Computed values

* melt-quenched amorphous Si0.84Mg0.16O0.754N0.724: r2SCAN+rVV10 (remark: a learned potential made the glass; this method failed its lab check; its conductivities tend to be low) κAF(100 K) 0.476 W/mK, κAF(150 K) 0.734 W/mK, κAF(200 K) 0.926 W/mK, κAF(250 K) 1.07 W/mK, κAF(400 K) 1.32 W/mK, κAF(500 K) 1.41 W/mK
* melt-quenched amorphous 52.7Al2O3–24.4ZrO2–15.3TiO2–7.6HfO2 (mol%): r2SCAN+rVV10 (remark: a learned potential made the glass; this method failed its lab check; its conductivities tend to be low) κAF(100 K) 0.472 W/mK, κAF(150 K) 0.739 W/mK, κAF(200 K) 0.947 W/mK, κAF(250 K) 1.10 W/mK, κAF(400 K) 1.36 W/mK, κAF(500 K) 1.45 W/mK
* amorphous InGaZnO4: r2SCAN+rVV10 (remark: a learned potential made the glass; this method failed its lab check; its conductivities tend to be low) κAF(100 K) 0.462 W/mK, κAF(150 K) 0.595 W/mK, κAF(200 K) 0.682 W/mK, κAF(250 K) 0.742 W/mK, κAF(400 K) 0.833 W/mK, κAF(500 K) 0.860 W/mK
* melt-quenched amorphous As45S34Se21: r2SCAN+rVV10 (remark: a learned potential made the glass; this method failed its lab check; its conductivities tend to be low) κAF(600 K) 0.155 W/mK
* melt-quenched amorphous Sb25Ge7Te68: r2SCAN+rVV10 (remark: a learned potential made the glass; this method failed its lab check; its conductivities tend to be low) κAF(100 K) 0.146 W/mK, κAF(150 K) 0.152 W/mK, κAF(200 K) 0.154 W/mK, κAF(250 K) 0.155 W/mK, κAF(400 K) 0.157 W/mK, κAF(500 K) 0.157 W/mK
* melt-quenched amorphous 77Al2O3–23TiO2 (mol%): r2SCAN+rVV10 (remark: a learned potential made the glass; this method failed its lab check; its conductivities tend to be low) κAF(600 K) 1.83 W/mK
* melt-quenched amorphous 86.4ZrO2–13.6La2O3 (mol%): r2SCAN+rVV10 (remark: a learned potential made the glass; this method failed its lab check; its conductivities tend to be low) κAF(100 K) 0.448 W/mK, κAF(150 K) 0.631 W/mK, κAF(200 K) 0.761 W/mK, κAF(250 K) 0.851 W/mK, κAF(400 K) 0.987 W/mK, κAF(500 K) 1.03 W/mK
* melt-quenched amorphous Sb48Te52: r2SCAN+rVV10 (remark: a learned potential made the glass; this method failed its lab check; its conductivities tend to be low) κAF(100 K) 0.152 W/mK, κAF(150 K) 0.158 W/mK, κAF(200 K) 0.161 W/mK, κAF(250 K) 0.162 W/mK, κAF(400 K) 0.163 W/mK, κAF(500 K) 0.163 W/mK
* melt-quenched amorphous 37Al2O3–34.2BaO–21.9SiO2–6.8ZrO2 (mol%): r2SCAN+rVV10 (remark: a learned potential made the glass; this method failed its lab check; its conductivities tend to be low) κAF(100 K) 0.338 W/mK, κAF(150 K) 0.470 W/mK, κAF(200 K) 0.564 W/mK, κAF(250 K) 0.632 W/mK, κAF(400 K) 0.748 W/mK, κAF(500 K) 0.787 W/mK
* melt-quenched amorphous P15Te50S35: r2SCAN+rVV10 (remark: a learned potential made the glass; this method failed its lab check; its conductivities tend to be low) κAF(100 K) 0.122 W/mK, κAF(150 K) 0.129 W/mK, κAF(200 K) 0.131 W/mK, κAF(250 K) 0.133 W/mK, κAF(400 K) 0.134 W/mK, κAF(500 K) 0.135 W/mK
* melt-quenched amorphous Ge44Sb20Se36: r2SCAN+rVV10 (remark: a learned potential made the glass; this method failed its lab check; its conductivities tend to be low) κAF(600 K) 0.189 W/mK
* amorphous Hf56Ta34Ba10 oxide: r2SCAN+rVV10 (remark: a learned potential made the glass; this method failed its lab check; its conductivities tend to be low) κAF(100 K) 0.370 W/mK, κAF(150 K) 0.501 W/mK, κAF(200 K) 0.601 W/mK, κAF(250 K) 0.674 W/mK, κAF(400 K) 0.796 W/mK, κAF(500 K) 0.835 W/mK
* melt-quenched amorphous Sb21Ge10Te59Se10: r2SCAN+rVV10 (remark: a learned potential made the glass; this method failed its lab check; its conductivities tend to be low) κAF(100 K) 0.141 W/mK, κAF(150 K) 0.146 W/mK, κAF(200 K) 0.148 W/mK, κAF(250 K) 0.149 W/mK, κAF(400 K) 0.150 W/mK, κAF(500 K) 0.151 W/mK
* amorphous As16Se78Te6: r2SCAN+rVV10 (remark: a learned potential made the glass; this method failed its lab check; its conductivities tend to be low) κAF(100 K) 0.124 W/mK, κAF(150 K) 0.130 W/mK, κAF(200 K) 0.132 W/mK, κAF(250 K) 0.134 W/mK, κAF(400 K) 0.135 W/mK, κAF(500 K) 0.135 W/mK
* amorphous Ge34Te40Se26: r2SCAN+rVV10 (remark: a learned potential made the glass; this method failed its lab check; its conductivities tend to be low) κAF(100 K) 0.125 W/mK, κAF(150 K) 0.131 W/mK, κAF(200 K) 0.133 W/mK, κAF(250 K) 0.134 W/mK, κAF(400 K) 0.136 W/mK, κAF(500 K) 0.136 W/mK
* melt-quenched amorphous Si0.89Al0.11O0.514N0.954: r2SCAN+rVV10 (remark: a learned potential made the glass; this method failed its lab check; its conductivities tend to be low) κAF(600 K) 1.65 W/mK